Computed values

the aqueous cleavage of the Si-O bond of Si(OH)3-OB(OH)3⁻ (a cluster model of borosilicate glass) by water (helped by H3PO4), 3 further explicit waters, etchant at 1 mol/L, associative path | r²SCAN-D4/SMD//B3LYP-D4 (remark: this method missed its lab check) | Gibbs energy change ΔG for forming the prereaction complex from the separated reactants at 25 °C -31.6 kJ/mol | ΔG‡(TS1) vs. separated reactants (Si–O formation + H transfer, 25 °C) 36.5 kJ/mol | free-energy difference at 25 °C (first intermediate, an adduct, minus separated reactants) 35.7 kJ/mol | G_rel of the 2nd TS (2 H transfers, T = 25 °C, zero at isolated reactants) 40.9 kJ/mol | relative Gibbs energy of the adduct INT2 (25 °C, separated reactants as zero) 29.4 kJ/mol | Gibbs free energy of TS3 (Si-O bond cleavage) relative to the separated reactants at 25 °C 32.1 kJ/mol
the gas-phase dissociation LaI2(OH)⁺ (rearranged) → LaI2 + OH⁺ | ωB97M-V//ωB97X-D3(BJ) (remark: not checked against measurements) | E_diss at 0 K 10.34 eV
pristine RuAl(110), surface Ru atom (bonded to H, 6 Al and 4 Ru, and to 2 Si of the adsorbate; 0.2 Å above the adsorbate-free surface's top heavy atom) beside reacted trisilylamine (split into H4NSi3 (on Al and Ru) and 5 × H (on Ru)), coverage = 1.00/nm2 | r²SCAN ΔSCF on r²SCAN+rVV10 geometries (remark: its lab check passed, but had no case like this; other products may be lower) | Ru 3d5/2 binding energy shift relative to the substrate peak 0.55 eV | Ru 3d5/2 BE shift from the substrate line (initial-state part only) 0.44 eV | final-state relaxation term in BE(Ru 3d5/2) − BE(substrate Ru 3d5/2) 0.11 eV
a-Al2O3 with an OH site density of 7.2 sites/nm², tetrakis(dimethylamido)zirconium adsorbed, 1.11 nm² supercell | optB88-vdW//r²SCAN+rVV10 (remark: not checked against measurements; crowded by its periodic images; includes a surface proton's move; one patch of a glass that a learned potential made; the slab has a lower form) | molecular E_ads, negative for exothermic adsorption -2.25 eV
hexagonal SiC (P63mc), Si knock-on, 4H structure, one of the nonequivalent lattice sites, 4-fold coordinated by C, 192-atom simulation cell, T = 0 K, initial velocity ~3° from directly away from a bonded atom, at 69° to a nearest-neighbor direction and 69° to the c-axis, aimed 1.6 Å wide of the C atom 3.2 Å ahead | r²SCAN molecular dynamics | max. KE of any other atom (E_PKA = 11.9 eV) 3.1 eV | max. KE of any other atom (E_PKA = 14.3 eV) 4.0 eV | max. KE of any other atom (E_PKA = 17.2 eV) 5.2 eV | max. KE of any other atom (E_PKA = 20.6 eV) 7.1 eV | max. KE of any other atom (E_PKA = 22.6 eV) 8.6 eV | max. KE of any other atom (E_PKA = 24.8 eV) 1.6 eV
wurtzite AlN with Zn on 12.5% of the cation sites and Sn on 12.5% of the cation sites, stress-free, one quasi-random Al36Zn6Sn6N48 cell, single domain | LDA (remark: not checked against measurements) | e33 1.56 C/m² | e31 -0.68 C/m² | e15 -0.41 C/m² | effective thin-film piezoelectric coefficient e31,f -1.18 C/m²
bare a-HfO2, reaction [C2H6N]* + MoCl5 → Cl* + [C2H6N]MoCl4* at a full inhibitor layer of (dimethylamino)trimethylsilane (bound by SiMe3(NMe2) → SiC3H9* + C2H6N*; 0.8 per nm²), 1.19 nm² supercell | optB88-vdW//r²SCAN+rVV10 (remark: not checked against measurements; from a constrained structure, not a true saddle; one patch of a glass that a learned potential made; the true top may be higher) | transition-state level, with the zero of energy at the separated reactants -1.20 eV | activation barrier from the adsorbed state 1.82 eV
Si-terminated NbSi2(10-12) with one Nb atom 3.3 Å below the surface replaced by B, B does not stay on-site when relaxed | BEEF-vdW on rescaled rev-vdW-DF2 geometries (remark: the same calculation in rev-vdW-DF2 missed its lab check on pure metals; metastable, as the impurity lies lower away from the site; reference state: metastable, as the impurity lies lower away from the site) | energy of the impurity at this site relative to the same kind of site 4.1 Å deep (negative means more stable here) -1.00 eV
amorphous ternary oxide containing indium and gallium in a mole ratio of 1 to 1, O atom (bonded to 3 Ga at 1.88 to 1.98 Å), defect-free, melt-quenched sample 2 | HSE06 on r²SCAN geometries (remark: such values missed their lab check; a learned potential made the glass) | ¹⁷O quadrupole coupling constant (C_Q) 5.64 MHz
bond scission of adsorbed NBN that gives BN* and N* on iridium (111) | harmonic transition-state theory on rev-vdW-DF2 (remark: this method missed its lab check on barriers) | decadic logarithm of the forward rate coefficient in s⁻¹ at 200 °C 3.3 | decadic logarithm of the forward rate coefficient in s⁻¹ at 300 °C 4.9 | decadic logarithm of the forward rate coefficient in s⁻¹ at 400 °C 6.1 | log10 of the reverse rate coefficient in s⁻¹ per surface site at 300 °C, for unit coverages of the reacting species 0.7
an isolated pair of neutral Na and Co atoms, lowest electronic state found, relative to the separate atoms | scalar-relativistic LDA (remark: not checked against measurements) | V(r = 1.6 Å) 1.974 eV | V(r = 1.8 Å) 0.064 eV | V(r = 2 Å) -0.944 eV | V(r = 2.2 Å) -1.458 eV
H interstitial in amorphous In-Ga-Zn-O (In:Ga:Zn = 1:3:6), sample-averaged value | r²SCAN (remark: a learned potential made the glass; the activation energy is too high, to judge by measurements) | effective long-range hopping barrier with the deepest site as energy zero, charge +1 1.18 eV